DFT results

When Cu$_{2}$Sb$_{2}$O$_{2}$SSe (P4mm) is calculated with HSE06, the theoretical bandgap energy is 0.8 eV.

We ran MACE-MPA-0 (machine-learned potential) on ordered Sr$_{0.5}$Ca$_{0.5}$BiO$_{3}$ (R3) (remark: doubtful: this method may have relaxed the cell to another structure than the given one) and found that its G$_{Hill}$ is 42.23 GPa, its modulus of elasticity (Hill average) is 111.1 GPa and its highest phonon frequency at q = 0 for the cell used in the calculation is 438.6 cm⁻¹.

We ran HSEsol on the (010) surface of Sr4O3F2 (C2/m) (3.6 Å film) and found that its conduction band minimum below the vacuum level is 1.0 eV.

We ran r2SCAN on the (101) surface of HfCuGeSi (P4/nmm) (10.3 Å film) and found that its surface energy per unit area is 1.8 J m⁻².

We ran HSE03 on the (110) surface plane of Sc-Zr-In compound ScZr$_{4}$In$_{5}$ (P4/mmm) (8.8 Å thick film) (remark: doubtful: it includes the strain energy of another functional's geometry) and found that its surface energy per unit area is 1.3 J m⁻².

We ran r²SCAN+D3(BJ)-ATM on the (110) surface plane of V-Pd compound V$_{2}$Pd$_{3}$ (I4/mmm) (5.7 Å thick film) (remark: doubtful: it includes the strain energy of another functional's geometry) and found that its surface energy per unit area is 2.4 J m⁻².

When SnTeS4 (Pmn21) is calculated with r²SCAN+D3(BJ), the V/N is 24 A^3/atom.

When calcium gold bismuth selenide (CaAuBiSe$_{3}$) (P2$_{1}$/m) is calculated with PBEsol, the cell length a is 7.703 Å, the cell parameter along the b axis is 4.030 Å, the cell parameter along the c axis is 9.721 Å, the D$_{calc}$ is 7.690 g/cm³, the average nearest-neighbor distance ⟨d$_{NN}$⟩ is 2.786 Å and the cell angle beta (conventional cell) is 102.2 °.